RPBE//rev-vdW-DF2 run on reaction SiH₂N(C(CH₃)(NCH₃))(CH₃)* → Me-amd* + SiH₂* on Ni/Si-terminated NiSi(010) (axes b < a < c), Me-amd: N,N'-dimethylacetamidinate finished: activation barrier relative to the adsorbed reactant = 0.38 eV
HSE06-D3(BJ)//r2SCAN+rVV10 run on In-adatom-stabilized clean InN(0001)-(2×2) surface, reaction N2H4(g) → N2H3* + H* (dissociative adsorption; N2H3 goes to the In rest atom and H to the In adatom) at an adatom and the nearest rest atom (bare In and bare In), 1.30 nm² supercell (remark: r2SCAN+rVV10 missed its lab check on barriers; its electronic state is in doubt) finished: ETS relative to separated reactants = -0.20 eV, activation energy for the back reaction = 0.95 eV
HSE06 on r2SCAN geometries run on Si (silicon) (space group Fd3̄m), Zn_i at the Frank partial (vacancy type), Burgers vector 1/3⟨111⟩, line along ⟨110⟩, fault plane (111), core structure: 5/7 ring, with every atom fourfold, one defect per 15.4 Å of line (remark: the same calculation in r2SCAN missed its lab check) finished: dislocation binding energy with the Fermi level at the middle of the band gap, positive if attractive, defect charge +1 in the bulk and 0 at the dislocation core = 1.42 eV, defect–dislocation interaction energy at defect charge q = +1, with attraction counted as positive = 1.18 eV, defect–dislocation interaction energy at defect charge q = 0, with attraction counted as positive = 1.59 eV
G0W0@ωB97X-D3(BJ)//ωB97X-D3(BJ) run on gaseous ZnEt2(thf), name: diethyl(tetrahydrofuran)zinc (remark: not checked against measurements) finished: BE of occupied level 14 (levels counted from the highest, degeneracies grouped) = 15.0 eV, BE of occupied level 15 (levels counted from the highest, degeneracies grouped) = 15.5 eV, BE of occupied level 16 (levels counted from the highest, degeneracies grouped) = 15.5 eV, BE of occupied level 17 (levels counted from the highest, degeneracies grouped) = 16.0 eV, BE of occupied level 18 (levels counted from the highest, degeneracies grouped) = 17.1 eV, BE of occupied level 19 (levels counted from the highest, degeneracies grouped) = 17.6 eV
RPBE on rescaled rev-vdW-DF2 geometries run on out-diffusion of nitrogen at the (100) face of molybdenum, 5.0 N/nm² adlayer (4 per cell), initial state: weakest-bound atom at its most stable site up to 2.15 Å deep, final state: at its most stable surface site, others adsorbed throughout (remark: not checked against measurements) finished: energy barrier for the entire pathway, neglecting zero-point vibrational energy = 0.08 eV
HSE run on HfZrO₄ (HZO) (space group Pc), Sc_Hf-Sc_Hf, polar orthorhombic phase, Hf and Zr in alternate (001) planes, charge -1, spin 1/2, about C1 symmetry, nucleus: O with 2 Zr at 2.04 to 2.14 Å and 1 Hf at 2.15 Å, 2.77 Å from the atom with the most spin (remark: this charge is never the stable one) finished: l = 1 component of the spin population in the atom's PAW sphere = 0.022 electrons
ωB97M-V//r2SCAN+rVV10 run on bulk ZnF₂ crystal (space group P42/mnm), etch reaction ZnF2(s) + NMe3(g) → ZnF2(NMe3)(g) (remark: only r2SCAN+rVV10 has a lab check's verdict) finished: total reaction energy per atom removed = 1.64 eV
HSE run on 4H-silicon carbide (space group P6₃mc), Be_Si-Ti_Si, 4H host, 0 charge state, spin-1 center at hexagonal and quasi-cubic Si sites, symmetry close to Cs finished: integrated spin density summed over all Be sites = 0.12 electrons, integrated spin density summed over all C sites = 1.72 electrons, integrated spin density summed over all Si sites = 0.07 electrons, integrated spin density summed over all Ti sites = 0.10 electrons
LDA run on Ga,V-codoped polar orthorhombic ZrO₂ (Pca2₁) with 3.12% Ga and 3.12% V on the cation sites, relaxed lattice parameters and positions (zero stress), one Zr₃₀GaVO₆₄ SQS, no configurational averaging finished: direction-averaged clamped-strain static permittivity = 28.0, static dielectric tensor component ε11 at fixed strain, with 1 along the long axis a = 24.5, ε22^S (static) = 29.0, clamped static relative permittivity along the polar axis c = 30.3
GGA-PBEsol run on an SnS-type monolayer of Pb2STe (Pb and S above, Pb and Te below), relaxed from a polar start (remark: not checked against measurements) finished: Ev vs. top-surface vacuum level = -4.188 eV, conduction band minimum relative to the top vacuum level = -3.239 eV
PW6B95-D3(BJ) on a saddle from the learned potential OrbMol-v2 run on insertion RuCl₄(g) + SiH₂(g) → Ru(SiH₂Cl)Cl₃(g) (remark: not checked against measurements; DFT didn't confirm this saddle; a ground state's spin is unsure) finished: relative electronic energy of the singlet TS for step 1 of 2 (separated reactants taken as zero) = -42.9 kJ mol⁻¹, relative electronic energy of the singlet TS for step 2 of 2 (separated reactants taken as zero) = -318.3 kJ mol⁻¹
harmonic transition-state theory on RPBE//rev-vdW-DF2 run on the reaction SiH4* → SiH3* + H* on Si-terminated PtSi(011) (axes b < a < c) precovered with 17.7 Pt per nm², 1.58 nm² cell (remark: a bond is so stretched that an adsorbate may be little more than its pieces; the saddle has no imaginary mode on a rigid slab) finished: base-10 logarithm of the per-site reverse rate constant in s⁻¹ at 300 °C and unit coverages = -2.7
DLPNO-CCSD(T)/CBS//B3LYP-D4 plus ωB97M-V/SMD solvation with no outer waters run on reaction of [Hf(OH)₆]²⁻ with C₂H₅NO₂ in water to give [Hf(C₂H₃NO₂)(OH)₄]²⁻ plus 2 H₂O, ligand, in any protonation state: acetohydroxamate (remark: not checked against measurements, and ωB97M-V/SMD's mean absolute error on binding constants is 9.3 log units) finished: log Keq at 25 °C = 9.4
r2SCAN-D4/SMD//B3LYP-D4 run on the aqueous cleavage of the W-O bond of WO2(OH)-OWO2OH (a cluster model of WO3) by NH2OH (by its O), 3 further explicit waters, etchant at 1 mol/L, a path on which the metal first binds the new group (remark: this method missed its lab check; the metal has fewer neighbors than in many solids, so may react far more easily than its film; the metal may hold too few waters; ωB97M-V's barriers on metals are below measured ones; forms with a further bridge, which can be much lower, were left out) finished: ΔG‡ at 25 °C (maximum rise in G from the reactants or any prior minimum) = 39.4 kJ mol⁻¹, log₁₀(k_TST/s⁻¹) per bond (25 °C, [etchant] = 1 M) = 5.9
LDA run on Sc-doped polar orthorhombic Hf₀.₂₅Zr₀.₇₅O₂ (Pca2₁) with Sc on 12.5% of cation sites and charge-compensating vacancies on 3.12% of O sites, zero external stress, one Zr₂₁Hf₇Sc₄O₆₂ SQS supercell, one domain, index 1 for the long axis and 3 for the polar axis, pointing along P relative to fluorite (remark: not checked against measurements; the polar phase is strongly distorted) finished: piezoelectric stress constant e31 = 1.68 C/m², piezoelectric stress constant e32 = -1.11 C/m², piezoelectric stress constant e15 = 0.35 C/m², piezoelectric stress constant e24 = 1.10 C/m²
r2SCAN+rVV10 run on adsorbate-free W(110), Mo atom (in C12H30MoN4; bonded to 4 N, and to W of the surface) of reacted Mo(NtBu)2(NMe2)2 (split into C10H24MoN3 (on W) and C2H6N (on W)), coverage = 0.67/nm2 (remark: other products may be lower) finished: length of the shortest molybdenum–nitrogen bond = 1.99 Å, max. Mo-N bond distance = 2.59 Å, Mo–W(surf) bond length = 2.66 Å, z − z(top heavy atom of the adsorbate-free surface) = 2.3 Å
LAK on r2SCAN geometries run on amorphous In-Ga-Zn oxide (In:Ga:Zn = 10:1:1), In atom (bonded to 4 O; to 5 O without the defect; 2.18 Å from the defect) at an O vacancy (charge 0; the missing O was bonded to 3 In and 1 Ga; nearest metals Ga at 1.5 Å, In at 2.2 Å, In at 2.2 Å, In at 2.8 Å and In at 3.6 Å) (remark: such values missed their lab check, which had only other elements; a learned potential made the glass; the structure isn't a minimum in HSE06; includes a lasting rearrangement of the glass) finished: C_Q (e²qQ/h) of ¹¹⁵In = 204 MHz
PBEsol on HSE06 geometries run on ZrSiO4 (space group I41/amd), Al on Si's site next to F on O's site, charge -1, spin 1/2, about Cs symmetry, nucleus: O with 1 Si at 1.61 Å and 2 Zr at 2.19 to 2.21 Å, 2.21 Å from the atom with the most spin, mean of 2 alike finished: ¹⁷O isotropic hyperfine coupling constant = 5.45 MHz, anisotropic part b of the ¹⁷O hyperfine interaction (A∥ = a_iso + 2b) = -0.73 MHz, atomic spin population (Voronoi partitioning) = 0.027 electrons
HSE run on α-quartz silica (space group P3₂21), Zr_Si-Liᵢ, most stable configuration of each charge state (remark: the supercell may bias an open shell's anisotropy; not checked against measurements) finished: strain derivative of the formation energy in charge state 0 under tensile biaxial strain in the (001) plane = -253 meV/%, strain derivative of the defect formation energy for uniaxial stress along [100] (tensile strain positive), charge state 0, minimum over defect orientations = -157 meV/%, highest slope of formation energy vs. tensile strain among defect orientations, uniaxial stress along [100], charge 0 = -52 meV/%
collision-limit rate theory on PBE0-D3(BJ)//ωB97X-D3(BJ) run on gas-phase formation of Sc(OH)₃ and HCl from Sc(OH)₂Cl and H₂O by protonolysis (remark: the same calculation in ωB97M-V missed its lab check on rates; no saddle was found, and the real rate may be far lower; a structure keeps a stray imaginary mode) finished: log10 rate constant (upper bound, cm3 molecule-1 s-1, 100 °C, high-P limit) = -17.1, log10 rate constant (upper bound, cm3 molecule-1 s-1, 200 °C, high-P limit) = -15.4, log10 rate constant (upper bound, cm3 molecule-1 s-1, 300 °C, high-P limit) = -14.3, log10 rate constant (upper bound, cm3 molecule-1 s-1, 400 °C, high-P limit) = -13.6
rev-vdW-DF2 run on surface-bound atomic phosphorus on iridium (100), 1.7 P/nm², most stable site (remark: the real surface reconstructs, unlike this one; not fully relaxed) finished: Δr_max (host atoms) = 0.06 Å, elastic energy of the host crystal = 0.09 eV
r²SCAN run on zinc-blende boron nitride, Li_B center (remark: the spin is unsure) finished: number of unpaired spins in charge state +1 = 3, number of unpaired spins in charge state 0 = 2, number of unpaired spins in charge state -1 = 1, number of unpaired spins in charge state -2 = 0.0, m_loc(Li), q = +1, PAW-sphere projection = 0.14 μ_B, m_loc(Li), q = 0, PAW-sphere projection = 0.09 μ_B
HISS run on V_In defect in the vicinity of the interface between Al₂O₃ and the As-terminated (001) surface of In₀.₅Ga₀.₅As, in In₀.₅Ga₀.₅As, 8.4 Å off interface 2, lower face (001) of In₀.₅Ga₀.₅As terminated by As against Al₂O₃, bonded to 4 As (remark: one site in one model; a metastable level in HSE06; the defect moves or rebonds away from this site; not converged with the cell's size; a broken-symmetry spin state; the same calculation in HSE06 missed its lab check) finished: (+1/-1) charge transition level above the VBM of In₀.₅Ga₀.₅As = 0.57 eV
PBEsol on r2SCAN geometries run on MoP (molybdenum phosphide) (space group P6̄m2), Ti solute, chemical-potential range limited by precipitation of the pure elements or by vacancies forming spontaneously, without other compounds as competing phases (remark: not checked against measurements) finished: activation energy for interstitial diffusion at equilibrium under Mo-rich conditions, referenced to the most stable site = 7.19 eV, activation energy for interstitial diffusion at equilibrium under P-rich conditions, referenced to the most stable site = 8.71 eV